Computed values

* a shorted capacitor of wurtzite Al0.67Sc0.33N (0001) between N-ended ZrN(111) electrodes, 8 cation planes thick, ordered alloy with zigzag chains of the rarer cation, rock-salt ZrN strained to fit the film, abrupt single-domain model: r2SCAN+rVV10 (remark: not checked against measurements) mean out-of-plane polar cation-anion offset in the bulk 0.50 Å
* CoAl(110)/Pca2_1-ZrO2(001)/CoAl(110) heterostructure under short-circuit boundary conditions, single-domain film of 8 cation layers, sharp interfaces, CoAl (CsCl structure) strained to the film lattice, P relative to cubic fluorite: r2SCAN+rVV10 (remark: not checked against measurements) mean out-of-plane polar cation-anion offset in the bulk 0.29 Å
* a shorted capacitor of tetragonal (P4mm) BaTiO3 (001) between RuO2-ended SrRuO3(001) electrodes, 9 cation planes thick, ending in BaO, cubic perovskite SrRuO3 strained to fit the film, abrupt single-domain model, polarity named as it started: r2SCAN+rVV10 (remark: not checked against measurements) mean out-of-plane polar cation-anion offset in the bulk 0.14 Å
* a shorted capacitor of wurtzite Al0.67Sc0.33N (0001) between Zr(0001) electrodes, 8 cation planes thick, ordered alloy with zigzag chains of the rarer cation, hcp Zr strained to fit the film, single domain: r2SCAN+rVV10 (remark: not checked against measurements) mean out-of-plane polar cation-anion offset in the bulk 0.50 Å
* short-circuited TiN(111)/wz-Al0.67Sc0.33N(0001)/TiN(111) heterostructure with each electrode terminated by its Ti plane, idealized single-domain stack with sharp interfaces, film of 10 cation planes with minority cations ordered in zigzag chains, its in-plane lattice imposed on TiN (NaCl prototype): r2SCAN+rVV10 (remark: not checked against measurements) mean out-of-plane polar cation-anion offset in the bulk 0.50 Å
* short-circuited capacitor of tetragonal P4mm PbZr0.5Ti0.5O3(001) with O-terminated RuO2(101) electrodes, 11 cation planes thick, ending in PbO, ordered alloy, rutile RuO2 strained to fit the film, single domain: r2SCAN+rVV10 (remark: not checked against measurements) mean out-of-plane polar cation-anion offset in the bulk 0.42 Å
* w-AlN(0001) parallel-plate capacitor (NiAl(110) plates, shorted, V = 0), 8-cation-plane slab, NiAl in the CsCl structure epitaxially strained to the slab, atomically abrupt contacts, no domain walls: r2SCAN+rVV10 (remark: not checked against measurements) mean out-of-plane polar cation-anion offset in the bulk 0.59 Å
* a shorted capacitor of polar (Pca21) ZrO2 (001) between Ti-ended TiN(111) electrodes, 6 cation planes thick, rock-salt TiN strained to fit the film, abrupt single-domain model, polarization counted from cubic fluorite: r2SCAN+rVV10 (remark: not checked against measurements) mean out-of-plane polar cation-anion offset in the bulk 0.29 Å
* WN/o-HfO2/WN stack in short circuit ((111)-oriented Pca2_1 film, W-terminated (0001) electrodes), single-domain film of 6 cation layers, sharp interfaces, WN (NiAs structure) strained to the film lattice, P relative to cubic fluorite: r2SCAN+rVV10 (remark: not checked against measurements) mean out-of-plane polar cation-anion offset in the bulk 0.17 Å
* WZ Al0.67Sc0.33N(0001) between (0001)-oriented ruthenium plates with no voltage across them, single-domain film 6 cation planes thick, atomically sharp interfaces, less abundant cation ordered in zigzag chains, hexagonal close-packed ruthenium strained to match the film: r2SCAN+rVV10 (remark: not checked against measurements) mean out-of-plane polar cation-anion offset in the bulk 0.50 Å
* short-circuited CoSi2(001)/wz-AlN(0001)/CoSi2(001) heterostructure with each electrode terminated by its Si plane, 8 cation monolayers, fluorite-structured CoSi2 epitaxially strained to the film, atomically sharp interfaces, single domain: r2SCAN+rVV10 (remark: not checked against measurements) mean out-of-plane polar cation-anion offset in the bulk 0.59 Å
* a shorted capacitor of wurtzite AlN (0001) between NiSi2(110) electrodes, 8 cation planes thick, fluorite-type NiSi2 strained to fit the film, abrupt single-domain model: r2SCAN+rVV10 (remark: not checked against measurements) mean out-of-plane polar cation-anion offset in the bulk 0.59 Å
* shorted metal-ferroelectric-metal structure of Pca2_1 Hf0.5Zr0.5O2(001) with Rh(111) as top and bottom electrodes, ferroelectric: ordered alloy, 8 cation layers, single domain, electrodes: FCC Rh strained to the ferroelectric, interfaces: abrupt, polarization reference: cubic fluorite: r2SCAN+rVV10 (remark: not checked against measurements) mean out-of-plane polar cation-anion offset in the bulk 0.29 Å
* a shorted capacitor of wurtzite AlN (0001) between Au(111) electrodes, 8 cation planes thick, fcc Au strained to fit the film, abrupt single-domain model: r2SCAN+rVV10 (remark: not checked against measurements) mean out-of-plane polar cation-anion offset in the bulk 0.59 Å